Simulation summary

- ordered HfRhGa0.5Al0.5 (#187): PBEsol elastic constant C33 160.4 GPa, elastic constant C44 35.28 GPa, Poisson's ratio (Hill average) 0.359, longitudinal speed of sound in a polycrystal 4.443 km/s, transverse speed of sound in a polycrystal 2.086 km/s, elastic Debye temperature 277.3 K
- Cs2KHfOF5 (I4mm): LDA elastic constant C33 96.16 GPa, elastic constant C44 15.61 GPa, Poisson's ratio (Hill average) 0.304, longitudinal speed of sound in a polycrystal 3.783 km/s, transverse speed of sound in a polycrystal 2.007 km/s, elastic Debye temperature 254.0 K
- MoCo3B2 (#191): PBEsol elastic constant C33 487.0 GPa, elastic constant C44 217.1 GPa, Poisson's ratio (Hill average) 0.262, longitudinal speed of sound in a polycrystal 7.901 km/s, transverse speed of sound in a polycrystal 4.487 km/s, elastic Debye temperature 704.1 K
- Zr2WTi2C5 (#166), R-3m atomic arrangement with 25% mixed pairs: PBEsol elastic constant C33 506.5 GPa, elastic constant C44 207.5 GPa, energy relative to the R-3m order with 0% unlike pairs 5.616 meV/atom, Poisson's ratio (Hill average) 0.214, longitudinal speed of sound in a polycrystal 8.237 km/s, transverse speed of sound in a polycrystal 4.968 km/s
- LuNi2TaO6 (#146): CAM-B3LYP elastic constant C33 269.0 GPa, elastic constant C44 89.06 GPa, largest spin moment on one atom 1.726 μB, Poisson's ratio (Hill average) 0.302, longitudinal speed of sound in a polycrystal 5.936 km/s, transverse speed of sound in a polycrystal 3.159 km/s
- ScSiS3 (#162): LDA elastic constant C33 44.65 GPa, elastic constant C44 10.34 GPa, Poisson's ratio (Hill average) 0.247
- Nb5Se2 (#139): GFN1-xTB (tight binding) (remark: doubtful: it relaxed to a cell whose proportions differ from the given one's by over 8%) elastic constant C33 127.0 GPa, elastic constant C44 39.71 GPa, Poisson's ratio (Hill average) 0.271
- TiPt2Al5 (I4/mmm): HSE06 elastic constant C33 246.8 GPa, elastic constant C44 78.71 GPa, Poisson's ratio (Hill average) 0.262, longitudinal speed of sound in a polycrystal 5.494 km/s, transverse speed of sound in a polycrystal 3.120 km/s, elastic Debye temperature 417.5 K
- Ti3ZrBi2P2 (P3m1), on the lattice of Hf3ZrBi2P2: PBEsol elastic constant C33 120.8 GPa, elastic constant C44 68.92 GPa, Poisson's ratio (Hill average) 0.221, longitudinal speed of sound in a polycrystal 4.404 km/s, transverse speed of sound in a polycrystal 2.636 km/s, elastic Debye temperature 315.3 K
- Ba3PtPd8 (#166), at the lattice parameters of Ca3PtPd8: r2SCAN elastic constant C33 238.0 GPa, elastic constant C44 48.47 GPa, Poisson's ratio (Hill average) 0.371, longitudinal speed of sound in a polycrystal 4.547 km/s, transverse speed of sound in a polycrystal 2.061 km/s, elastic Debye temperature 262.7 K
- TiCuSi (P63/mmc): HSE06 elastic constant C33 221.7 GPa, elastic constant C44 93.18 GPa, Poisson's ratio (Hill average) 0.262, longitudinal speed of sound in a polycrystal 6.976 km/s, transverse speed of sound in a polycrystal 3.964 km/s, elastic Debye temperature 550.3 K
- ScV2B6 (#191): r2SCAN elastic constant C33 439.7 GPa, elastic constant C44 242.9 GPa, Poisson's ratio (Hill average) 0.132, longitudinal speed of sound in a polycrystal 11.24 km/s, transverse speed of sound in a polycrystal 7.314 km/s, elastic Debye temperature 1174 K
- Ag3VSSe3 (#160): HSE06 elastic constant C33 31.27 GPa, elastic constant C44 11.45 GPa, Poisson's ratio (Hill average) 0.312, longitudinal speed of sound in a polycrystal 2.637 km/s, transverse speed of sound in a polycrystal 1.379 km/s, elastic Debye temperature 148.3 K
- MgIn2S3 (#164): r2SCAN elastic constant C33 110.0 GPa, elastic constant C44 27.32 GPa, Poisson's ratio (Hill average) 0.319, longitudinal speed of sound in a polycrystal 4.766 km/s, transverse speed of sound in a polycrystal 2.458 km/s, elastic Debye temperature 297.3 K
- Zr3Pt4As4 (#121), at the lattice parameters of Zr3Pt4Sb4: r2SCAN elastic constant C33 102.6 GPa, elastic constant C44 40.22 GPa, Poisson's ratio (Hill average) 0.293, longitudinal speed of sound in a polycrystal 3.591 km/s, transverse speed of sound in a polycrystal 1.945 km/s, elastic Debye temperature 226.5 K
- TaPtSSe3 (#156): r2SCAN+D3(BJ) elastic constant C33 34.95 GPa, elastic constant C44 12.84 GPa, Poisson's ratio (Hill average) 0.255